DFT results

According to PBEsol, Al2Nb3Ti3C4 [P-3m1] has a formation energy per atom of -0.76 eV/atom. At the PBE+U level, Zn5Eu2Sb [Cmcm] shows a volume of 22.4 Å³ per atom. At the PBEsol level, YSc2In2N5 [Cm] shows a hole effective mass (harmonic mean over directions) of 0.520 m_0. At the PBE level, MoCrMg2O8 [Amm2] shows an electron effective mass of 3.40 m_0. At the PW91 level, AlGaAsSb [R3m] shows a volume of 26.6 Å³ per atom. At the revPBE level, BiGa2I [P-6m2] (remark: doubtful: it includes the strain energy of another functional's geometry) shows a formation energy per atom of -0.03 eV/atom. At the PBE level, AlLuP2 [P3m1] shows a hole effective mass (harmonic mean over directions) of 1.539 m_0. According to PBE0@PBE, Si5GeN8 [Pm] (ε_biax = +3% in the (001) plane, all other strains zero) has a computed smallest valence-to-conduction band gap at the same k-point of 5.793 eV. According to r2SCAN, cubic BiAlO3 (at a pressure of 2.5 GPa) has an electron effective mass of 0.21 m_0. According to PBEsol, TiPtNi2Si4 [Pm] has a mass density of 7.224 g/cm³, an avg. NN distance rNN of 2.322 Å, a lattice parameter a of 5.308 Å, a b lattice parameter of 3.534 Å, a c-axis length of 5.792 Å and a ∠(a, c) of the conventional cell of 90.85 °. At the HSE06@PBE level, RbCs3Cl4 [P4/mmm] shows a computed band gap Eg of 6.20 eV. At the PET-OMat-S+D3(BJ) (machine-learned potential) level, MgCd2SeTe2 [P3m1] shows a formation energy per atom of -0.58 eV/atom.